Computed values

[r²SCAN] PbPd3Mn2 (P4/nmm): mean atomic volume = 17.8 Å³ per atom